Task: estimate the rVV10 result for CeIN (No. 129).
Answer: harmonic mean of the directional hole effective masses 0.640 m₀, G_VRH 25.28 GPa, polycrystalline Young's modulus (Hill) 62.31 GPa, elastic tensor component C11 125.5 GPa and elastic tensor component C12 32.79 GPa

Q: What does SCAN+rVV10 give for AsSSb3Te5 (No. 160)?
A: The harmonic mean of the directional hole effective masses is 0.099 m₀.

Q: What does BEEF-vdW give for CdCl2O2PbSn (No. 8) (remark: doubtful)?
A: The harmonic mean of the directional hole effective masses is 2.385 m₀.

Q: What does r2SCAN give for the cesium zinc chloride Cs2ZnCl4 (No. 139) (remark: doubtful)?
A: The harmonic mean of the directional hole effective masses is 1.361 m₀.

Q: What does PBEsol give for the magnesium mercury oxide Mg5HgO6 (No. 10)?
A: The harmonic mean of the directional hole effective masses is 1.097 m₀, the G_VRH is 79.11 GPa, the polycrystalline Young's modulus (Hill) is 202.3 GPa, the Voigt-Reuss-Hill Poisson ratio ν_VRH is 0.279 and the longitudinal wave speed c_L in a polycrystal is 6.764 km/s.

Task: estimate the PBEsol result for BeCdHgTe3 (Cm).
Answer: harmonic mean of the directional hole effective masses 0.159 m₀, G_VRH 19.42 GPa, polycrystalline Young's modulus (Hill) 51.14 GPa, Voigt-Reuss-Hill Poisson ratio ν_VRH 0.317 and longitudinal wave speed c_L in a polycrystal 3.315 km/s

Task: estimate the r²SCAN+D3(BJ)-ATM result for AsLaSSr (No. 160).
Answer: harmonic mean of the directional hole effective masses 0.619 m₀

Task: estimate the r2SCAN result for F6GeLiTl (No. 149).
Answer: harmonic mean of the directional hole effective masses 1.285 m₀

Q: What does vdW-DF2 give for the rhodium scandium sulfide RhSc3S6 (No. 148)?
A: The harmonic mean of the directional hole effective masses is 0.481 m₀, the G_VRH is 40.26 GPa, the polycrystalline Young's modulus (Hill) is 99.83 GPa, the elastic tensor component C11 is 118.9 GPa, the elastic tensor component C12 is 34.52 GPa and the elastic tensor component C13 is 42.12 GPa.

Q: What does r2SCAN give for the barium indium oxide BaIn2O4 (No. 141) (remark: doubtful)?
A: The harmonic mean of the directional hole effective masses is 4.255 m₀.

Task: estimate the LDA result for the cesium rubidium hafnium bromide CsRbHfBr6 (No. 82) (remark: doubtful).
Answer: harmonic mean of the directional hole effective masses 1.158 m₀

Task: estimate the PBEsol result for S4Se2TeZn7 (No. 8).
Answer: harmonic mean of the directional hole effective masses 0.343 m₀, G_VRH 31.00 GPa, polycrystalline Young's modulus (Hill) 80.92 GPa, max. Γ phonon freq. (computed cell) 323.9 cm^-1, E_mix (ref. Zn7Se6Te and Zn7S6Te, both Imm2) 5.077 meV per atom and Voigt-Reuss-Hill Poisson ratio ν_VRH 0.305

Q: What does r²SCAN+D3(BJ)-ATM give for BiO2Sb3Se4 (No. 8)?
A: The harmonic mean of the directional hole effective masses is 0.516 m₀.

Q: What does HSE06 give for AsCa2I2Mg2P (No. 10)?
A: The harmonic mean of the directional hole effective masses is 0.414 m₀, the G_VRH is 23.35 GPa, the polycrystalline Young's modulus (Hill) is 57.30 GPa, the max. Γ phonon freq. (computed cell) is 332.8 cm^-1, the Voigt-Reuss-Hill Poisson ratio ν_VRH is 0.227 and the longitudinal wave speed c_L in a polycrystal is 4.284 km/s.

Q: What does BEEF-vdW give for GaSiO3 (P-31m)?
A: The harmonic mean of the directional hole effective masses is 0.578 m₀, the G_VRH is 74.70 GPa, the polycrystalline Young's modulus (Hill) is 190.1 GPa, the elastic tensor component C11 is 333.9 GPa and the elastic tensor component C12 is 93.06 GPa.

Q: What does PBEsol give for the calcium manganese fluoride CaMnF6 (No. 166) (remark: doubtful)?
A: The harmonic mean of the directional hole effective masses is 4.947 m₀.

Q: What does rVV10 give for N4S5 (No. 4) (remark: doubtful)?
A: The harmonic mean of the directional hole effective masses is 1.958 m₀.

Task: estimate the GAM result for the potassium silver chloride KAg2Cl3 (No. 71).
Answer: harmonic mean of the directional hole effective masses 1.381 m₀, G_VRH 6.27 GPa, polycrystalline Young's modulus (Hill) 17.20 GPa, Voigt-Reuss-Hill Poisson ratio ν_VRH 0.371 and longitudinal wave speed c_L in a polycrystal 2.919 km/s

Q: What does r²SCAN+D3(BJ) give for Al2Ge4O11 (No. 2)?
A: The harmonic mean of the directional hole effective masses is 3.292 m₀, the G_VRH is 35.35 GPa, the polycrystalline Young's modulus (Hill) is 86.40 GPa and the Voigt-Reuss-Hill Poisson ratio ν_VRH is 0.222.

Q: What does LDA give for the barium lead hafnium oxide BaPbHf2O6 (No. 8) (remark: doubtful)?
A: The harmonic mean of the directional hole effective masses is 3.974 m₀.

Task: estimate the PBEsol result for MgIn2PbCl6 (R3) (remark: doubtful).
Answer: harmonic mean of the directional hole effective masses 4.180 m₀

Q: What does vdW-DF2 give for SnBi4S7 (P-3m1) (remark: doubtful)?
A: The harmonic mean of the directional hole effective masses is 0.786 m₀.

Task: estimate the r2SCAN result for Ti2Fe3P2 (R3m).
Answer: harmonic mean of the directional hole effective masses 0.600 m₀

Task: estimate the optB88-vdW result for PoS3Sr4 (No. 221).
Answer: harmonic mean of the directional hole effective masses 0.382 m₀, G_VRH 29.20 GPa, polycrystalline Young's modulus (Hill) 71.73 GPa, max. Γ phonon freq. (computed cell) 187.7 cm^-1, E_mix (ref. SrPo and SrS, both Fm-3m) 126.4 meV per atom and Voigt-Reuss-Hill Poisson ratio ν_VRH 0.228

Task: estimate the SG4 result for the Li-Lu-Pd-Sn compound LiLuPdSn (No. 216).
Answer: harmonic mean of the directional hole effective masses 0.232 m₀, G_VRH 55.87 GPa, polycrystalline Young's modulus (Hill) 140.6 GPa, elastic tensor component C11 141.4 GPa and elastic tensor component C12 74.50 GPa

Q: What does PBEsol give for InGaAl3P5 (R3m)?
A: The harmonic mean of the directional hole effective masses is 0.327 m₀, the G_VRH is 43.47 GPa, the polycrystalline Young's modulus (Hill) is 110.8 GPa, the elastic tensor component C11 is 146.6 GPa and the elastic tensor component C12 is 52.09 GPa.

Q: What does r2SCAN give for Ag2AlBSe4 (No. 82)?
A: The harmonic mean of the directional hole effective masses is 0.773 m₀.

Q: What does r²SCAN+D3(BJ) give for AlGaNb2O8 (Cm) (remark: doubtful)?
A: The harmonic mean of the directional hole effective masses is 2.610 m₀.

Q: What does r2SCAN give for the strontium calcium bismuth sulfide Sr2Ca2Bi2S (No. 139)?
A: The harmonic mean of the directional hole effective masses is 0.281 m₀.

Task: estimate the r2SCAN result for MgSnSe3 (R-3).
Answer: harmonic mean of the directional hole effective masses 0.651 m₀

Q: What does r2SCAN give for ZrRhBi (F-43m)?
A: The harmonic mean of the directional hole effective masses is 0.340 m₀.

Q: What does r2SCAN give for PtS3SeZr (No. 8) (remark: doubtful)?
A: The harmonic mean of the directional hole effective masses is 0.497 m₀.